DFT results

## In4BaP (space group Cmcm)
r2SCAN results
theoretical density: 5.82 g/cm³
E_hull (compound itself excluded from the hull): 165 meV per atom
crystal binding energy relative to isolated atoms: 2.88 eV/atom
density of states at the Fermi energy: 0.46 per eV per atom

## ZrLiSiAs (space group P4/nmm)
r2SCAN results
theoretical density: 5.00 g/cm³
E_hull (compound itself excluded from the hull): 0 meV per atom
crystal binding energy relative to isolated atoms: 4.59 eV/atom
density of states at the Fermi energy: 0.16 per eV per atom

## Ca4N2IBr (space group R-3m)
r2SCAN results
theoretical density: 3.81 g/cm³
E_hull (compound itself excluded from the hull): 5 meV per atom
crystal binding energy relative to isolated atoms: 4.07 eV/atom

## LiNdHoIn (space group F-43m)
r2SCAN results
theoretical density: 6.63 g/cm³
density of states at the Fermi energy: 0.66 per eV per atom

## PbBa2O3 (space group Cm)
r2SCAN results
theoretical density: 7.13 g/cm³
crystal binding energy relative to isolated atoms: 4.83 eV/atom

## BiYTe3 (space group R3m)
r2SCAN results
theoretical density: 6.33 g/cm³
E_hull (compound itself excluded from the hull): 29 meV per atom
crystal binding energy relative to isolated atoms: 3.60 eV/atom
measured: BiYTe3 (Bi2Te2S type, R-3m): density = 6.78 g/cm³ (directly measured density)

## NaIOF2 (space group Cmc2_1)
r2SCAN results
theoretical density: 3.77 g/cm³
E_hull (compound itself excluded from the hull): 126 meV per atom
crystal binding energy relative to isolated atoms: 2.96 eV/atom

## Pb7Ir3 (space group Im-3m)
r2SCAN results
theoretical density: 14.07 g/cm³
crystal binding energy relative to isolated atoms: 4.03 eV/atom
density of states at the Fermi energy: 0.475 per eV per atom

## La2C3 (dilanthanum tricarbide) (space group C2/m)
r2SCAN+rVV10 results
theoretical density: 5.47 g/cm³
E_hull (compound itself excluded from the hull): 175 meV per atom
crystal binding energy relative to isolated atoms: 6.47 eV/atom
density of states at the Fermi energy: 0.23 per eV per atom
measured: La2C3 (I-43d): density = 6.08 g/cm³

## ZnCrO4 (zinc chromate(VI)) (space group Cmcm)
r2SCAN results
theoretical density: 4.21 g/cm³
E_hull (compound itself excluded from the hull): -44 meV per atom
crystal binding energy relative to isolated atoms: 4.49 eV/atom

## Al2LiH (space group P4/nmm)
r2SCAN results
theoretical density: 2.00 g/cm³
crystal binding energy relative to isolated atoms: 2.87 eV/atom
density of states at the Fermi energy: 0.223 per eV per atom

## PbPdRa (space group P2_13)
r2SCAN+rVV10 results
theoretical density: 9.13 g/cm³
E_hull (compound itself excluded from the hull): 26 meV per atom
crystal binding energy relative to isolated atoms: 3.68 eV/atom
density of states at the Fermi energy: 0.21 per eV per atom